Computed values

Crystal & Symmetry & Theory & Formation energy [eV atom⁻¹] \\
\hline
Ho$_4$Ga$_2$AlSi$_2$ & C2/m & r²SCAN & -0.77 \\